{"compound": "amorphous In-Ga oxide (In:Ga = 2:1)", "system": "O atom (bonded to 4 In; 3.23 Å from the defect) at an O vacancy holding one H (charge -1; as H on metal; the missing O was bonded to 2 In and 1 Ga; nearest metals In at 1.8 Å, In at 2.2 Å, Ga at 2.9 Å, Ga at 3.2 Å and Ga at 3.2 Å)", "method": "HSE06 on r2SCAN geometries", "remark": "such values missed their lab check; a learned potential made the glass; it may ionize in a larger cell; metals trap two of the electrons, and in HSE06 such forms are almost never as stable as charge +1", "¹⁷O C_Q [MHz]": 2.20}
{"compound": "gaseous N2H2", "system": "name: diazene", "method": "PBE0-D3(BJ)//ωB97X-D3(BJ)", "first vertical ionization energy [eV]": 10.13, "IP_ad [eV]": 9.40}
{"compound": "Al(CH3)2Cp adsorbed on Al/Sc-terminated Al3Sc(111)", "method": "r2SCAN+rVV10//rev-vdW-DF2", "remark": "the same calculation in rev-vdW-DF2 missed its lab check", "formation energy (against Al(CH3)2Cp(g)) [eV]": -1.42, "formation energy referenced to solid Al and gas-phase CH4 and H2 [eV]": 6.46}
{"compound": "Ru impurity in a Σ5(001) twist boundary of FCC Cu", "system": "substituted for Cu, areal solute concentration 1.56 atoms/nm²", "method": "PBEsol + Landauer transport", "remark": "the same calculation in r2SCAN missed its lab check on pure metals' clean boundaries; what a magnetic solute adds depends strongly on the functional; the functionals differ on the solute's moment; may not be converged; its magnetic state is unsure", "spin-up areal resistance [fΩ m²]": 0.689, "specific resistance of the spin-down channel [fΩ m²]": 0.689}
{"compound": "ZnGaInO4", "space_group": "No. 10", "system": "Se_O, cation-ordered structure, lowest-energy configuration for each charge state", "method": "HSE", "remark": "not checked against measurements", "defect relaxation volume in charge state +2 at E_F = E_VBM [Å^3]": 24.3, "defect relaxation volume in charge state +2 at E_F = E_CBM [Å^3]": 31.7, "dE_f/dε_∥ ((001) biaxial strain, tension positive, charge state +2, E_F = E_VBM) [meV/%]": 27, "formation energy change per unit tensile strain under [100] uniaxial stress, q = +2, E_F at the valence band maximum [meV/%]": -6}
{"compound": "amorphous oxide with a metal composition of In:Ga:Zn = 1:4:1", "system": "O vacancy (charge +1; the missing O was bonded to 1 In, 2 Ga and 1 Zn; nearest metals In at 2.1 Å, Ga at 2.4 Å, Zn at 2.6 Å, Ga at 2.8 Å and Zn at 3.2 Å)", "method": "LAK on r2SCAN geometries", "remark": "not checked against measurements; a learned potential made the glass; this form is never the stable one in HSE06", "overall ESR hyperfine broadening from In, Ga and H nuclei (standard deviation σ) [mT]": 377.1, "rms EPR linewidth ΔB_rms (whole pattern, In, Ga and H hyperfine structure, top-contributing nucleus left out) [mT]": 16.9, "spin PR (fraction of the ~170-atom supercell)": 0.037}
{"compound": "methylated silica glass (SiCOH) with equal numbers of methyl groups and Si atoms (simulation cell Si22C22O33H66)", "system": "one HCl molecule, most favorable site in one cell, center to nearest glass atom 2.69 Å before insertion, shortest contact after insertion 1.84 Å for H–O", "method": "PBE0-D3(BJ) on r2SCAN+rVV10 geometries", "remark": "not checked against measurements; the glass is a bond-switching model", "energy of solution from the gas phase (negative if energetically favourable) [eV]": -0.46}
{"compound": "gaseous CoHF", "system": "name: fluorohydridocobalt", "method": "CCSD(T)//ωB97X-D3(BJ)", "remark": "not checked against measurements", "first vertical ionization energy [eV]": 11.21, "IP_ad [eV]": 10.41, "vertical electron affinity (VEA) [eV]": 1.57, "adiabatic EA [eV]": 1.58, "vertical photodetachment energy of the anion [eV]": 1.66}
{"compound": "amorphous oxide with a metal composition of In:Ga:Zn = 1:2:1", "system": "O atom (bonded to 3 Ga; 2.56 Å from the defect) at interstitial H (charge +1; as a hydroxyl; nearest metals In at 2.7 Å, Ga at 2.9 Å, In at 2.9 Å, Ga at 3.2 Å and Ga at 3.3 Å)", "method": "r²SCAN", "remark": "not checked against measurements; a learned potential made the glass; includes a lasting rearrangement of the glass; without the cell's charged background, about 0.2 eV higher per unit of positive charge; with the core hole its sign may differ", "O 1s binding energy shift in the initial-state approximation, relative to the O mean in the pristine film [eV]": 0.44, "initial-state contribution to the O 1s binding energy shift, referenced to the same atom with no defect present [eV]": 0.66}
{"compound": "copper interstitial in amorphous InGaZnO4", "system": "charge: +2, configurational average over supercells", "method": "r²SCAN", "remark": "a learned potential made the glass; a saddle is unconfirmed", "Q_Bader(Cu) at the saddle point of the migration path [e]": 1.07, "total spin moment at the transition state (TS) of the hop [μB]": 1, "first-neighbor distance of Cu at the saddle point for migration [angstrom]": 1.83, "distortion energy of the amorphous matrix at the saddle point for migration [eV]": 3.11}
{"compound": "bixbyite In2O3", "space_group": "No. 206", "system": "V_In, In site with O coordination number 6 and average bond distance 2.19 Å, supercell moment 1 μB for charge 0, 0 μB for charge -1", "method": "HISS", "remark": "one charge is never the lowest (negative U); this method missed its lab check", "(0/-) thermodynamic transition level above the valence band edge [eV]": 2.62, "(0/-) thermodynamic transition level below the conduction band edge [eV]": 0.93}
{"compound": "sapphire (Al2O3)", "system": "V_O-H_i pair, charge 0, spin 1/2, about C1 symmetry, nucleus: Al with 1 H at 1.65 Å and 5 O at 1.85 to 2.00 Å, 3.43 Å from the atom with the most spin", "method": "DD-PBE0 on HSE06 geometries", "remark": "this charge is never the stable one; the isotropic part lacks core polarization", "isotropic component of the aluminum-27 hyperfine interaction [MHz]": 241, "axial hyperfine coupling constant b of ²⁷Al with A∥ = a + 2b [MHz]": 11.5}